DFT results

compound  symmetry  system  theory  remark  work function [eV]
CaPd2PAs  I4mm  (100) surface, 6.3 Å film  DFT-HSE06  doubtful  3.99
LaAg4Al2  I4/mmm  (100) surface, 3.5 Å film  MS-B86bl  -  4.07
Ti3VAl2N2  P3m1  (11-20) surface, 7.3 Å film  DFT-HSE06  -  3.31
Zr2VN2  C2/m  (110) surface, 16.4 Å film  DFT-PBEsol  -  2.93